First-principles data

| Crystal | Symmetry | Theory | Result |
|---|---|---|---|
| tetragonal VAgSb | P4/nmm, #129 | r²SCAN | imaginary part of the interband dielectric function at 0.5 eV 46; imaginary part of the interband dielectric function at 0.75 eV 20; imaginary part of the interband dielectric function at 1 eV 31; imaginary part of the interband dielectric function at 1.25 eV 27; imaginary part of the interband dielectric function at 1.5 eV 23; imaginary part of the interband dielectric function at 2 eV 16 |
| rhombohedral HgSbAs | R3m, #160 | r2SCAN+rVV10 | imaginary part of the interband dielectric function at 3 eV 19; imaginary part of the interband dielectric function at 5 eV 6.8 |
| cubic BiPdF6 | Fm-3m, #225 | r²SCAN | imaginary part of the interband dielectric function at 3 eV 3.9; imaginary part of the interband dielectric function at 5 eV 0.88 |
| tetragonal SrPdCuSb2 | I-4m2, #119 | r²SCAN | imaginary part of the interband dielectric function at 3 eV 12; imaginary part of the interband dielectric function at 5 eV 7.1 |
| trigonal La2Pt4InSn | P-3m1, #164 | r²SCAN | imaginary part of the interband dielectric function at 0.5 eV 81; imaginary part of the interband dielectric function at 0.75 eV 38; imaginary part of the interband dielectric function at 1 eV 28; imaginary part of the interband dielectric function at 1.25 eV 20; imaginary part of the interband dielectric function at 1.5 eV 14; imaginary part of the interband dielectric function at 2 eV 8.9 |
| triclinic W2Ni5Ir2 | P-1, #2 | r²SCAN | imaginary part of the interband dielectric function at 0.5 eV 129; imaginary part of the interband dielectric function at 0.75 eV 82; imaginary part of the interband dielectric function at 1 eV 61; imaginary part of the interband dielectric function at 1.25 eV 48; imaginary part of the interband dielectric function at 1.5 eV 38; imaginary part of the interband dielectric function at 2 eV 32 |
| tetragonal Ba2PtBiN | P4/mmm, #123 | r2SCAN+rVV10 | imaginary part of the interband dielectric function at 3 eV 8.9; imaginary part of the interband dielectric function at 5 eV 6.7 |
| tetragonal La2MgAu3Sn4 | P-4m2, #115 | r²SCAN | imaginary part of the interband dielectric function at 0.5 eV 31; imaginary part of the interband dielectric function at 0.75 eV 33; imaginary part of the interband dielectric function at 1 eV 26; imaginary part of the interband dielectric function at 1.25 eV 26; imaginary part of the interband dielectric function at 1.5 eV 23; imaginary part of the interband dielectric function at 2 eV 22 |
| UNi2P2 | I4/mmm | r²SCAN | imaginary part of the interband dielectric function at 3 eV 12; imaginary part of the interband dielectric function at 5 eV 9.5 |
| CaAgTl | P-6m2 | r²SCAN | imaginary part of the interband dielectric function at 3 eV 4.2; imaginary part of the interband dielectric function at 5 eV 4.5 |
| orthorhombic La2Pd5Ga3 | Ibam, #72 | r²SCAN | imaginary part of the interband dielectric function at 0.5 eV 89; imaginary part of the interband dielectric function at 0.75 eV 52; imaginary part of the interband dielectric function at 1 eV 39; imaginary part of the interband dielectric function at 1.25 eV 28; imaginary part of the interband dielectric function at 1.5 eV 22; imaginary part of the interband dielectric function at 2 eV 15 |
| monoclinic BaAu2SnBi | P2_1/m, #11 | r2SCAN+rVV10 | imaginary part of the interband dielectric function at 0.5 eV 92; imaginary part of the interband dielectric function at 0.75 eV 43; imaginary part of the interband dielectric function at 1 eV 31; imaginary part of the interband dielectric function at 1.25 eV 19; imaginary part of the interband dielectric function at 1.5 eV 15; imaginary part of the interband dielectric function at 2 eV 14 |